Compound; Space group; System; Functional; Result
Ru2B; P6_3/mmc, hexagonal; (0001)-oriented surface; learned potential, on a structure that it relaxed and DFT didn't; "N adsorption energy from a machine-learned potential (structure relaxed with the same potential) -0.37 eV; O adsorption energy from a machine-learned potential (structure relaxed with the same potential) 0.14 eV; ΔE_ads(N*) − ΔE_ads(O*) (MLFF energies, MLFF-optimised structures) -0.51 eV"
Hf2CuAl5; P4/mmm, tetragonal; (112)-oriented surface; learned potential, on a structure that it relaxed and DFT didn't; N adsorption energy from a machine-learned potential (structure relaxed with the same potential) -1.97 eV
Ru2Os2Ir3; P-3m1, trigonal; (0001)-oriented surface; learned potential, on a structure that it relaxed and DFT didn't; "N adsorption energy from a machine-learned potential (structure relaxed with the same potential) 0.17 eV; O adsorption energy from a machine-learned potential (structure relaxed with the same potential) 0.90 eV; ΔE_ads(N*) − ΔE_ads(O*) (MLFF energies, MLFF-optimised structures) -0.73 eV"
LaRh6ZnGe3; P-6m2, hexagonal; (20-21)-oriented surface; learned potential, on a structure that it relaxed and DFT didn't; "N adsorption energy from a machine-learned potential (structure relaxed with the same potential) -0.73 eV; O adsorption energy from a machine-learned potential (structure relaxed with the same potential) -0.40 eV; ΔE_ads(N*) − ΔE_ads(O*) (MLFF energies, MLFF-optimised structures) -0.33 eV"